Crystal, System, Method, Remark, Result
the aqueous cleavage of the Zr-O bond of Zr(OH)3-OZr(OH)3 (a cluster model of ZrO2) by HF, "2 further explicit waters, etchant at 1 mol/L, a path on which the metal first binds the new group", ωB97M-V/C-PCM//B3LYP-D4, "this method missed its lab check; the metal has fewer neighbors than in many solids, so may react far more easily than its film; the metal may hold too few waters; ωB97M-V's barriers on metals are below measured ones; forms with a further bridge, which can be much lower, were left out", Gibbs free energy of activation ΔG‡ at 25 °C for the greatest climb from the reactants or any previously reached minimum 73.6 kJ/mol; decadic logarithm of the Eyring–Polanyi rate per bond in s⁻¹ at 25 °C with etchant at 1 mol dm⁻³ -0.1
the aqueous cleavage of the Sn-O bond of Sn(OH)2F-OSn(OH)3 (a cluster model of SnO2) by HF, "3 further explicit waters, etchant at 1 mol/L, an alternative to the lowest path found, a path on which the metal first binds the new group", ωB97M-V/SMD//B3LYP-D4, "this method missed its lab check; the metal has fewer neighbors than in many solids, so may react far more easily than its film; the metal may hold too few waters; ωB97M-V's barriers on metals are below measured ones; forms with a further bridge, which can be much lower, were left out", Gibbs free energy of activation ΔG‡ at 25 °C for the greatest climb from the reactants or any previously reached minimum 70.0 kJ/mol
acid hydrolysis of the Si–F bond in Si(SiH3)3–F (a cluster model of halogen-etched silicon) by H3O⁺ in aqueous solution, "6 extra explicit H2O, [etchant] = 1 M, associative alternative to the lowest pathway found", r²SCAN-D4/SMD//B3LYP-D4, "this method missed its lab check; rough, as a constrained structure stands in for a saddle; probably too high, as the hydronium must stay beside the bond", Gibbs free energy of activation ΔG‡ at 25 °C for the greatest climb from the reactants or any previously reached minimum 66.9 kJ/mol
the aqueous cleavage of the Si-H bond of Si(SiH3)2(OH)-H (a cluster model of silicon) by HF2⁻ with NH4⁺, "3 further explicit waters, etchant at 1 mol/L, its parts already together, associative path", PBE0-D3(BJ)/SMD//B3LYP-D4, this method missed its lab check, Gibbs free energy of activation ΔG‡ at 25 °C for the greatest climb from the reactants or any previously reached minimum 61.4 kJ/mol; base-10 logarithm of the per-bond Eyring rate in s⁻¹ at 25 °C and a pre-associated etchant concentration of 1 mol L⁻¹ 2.0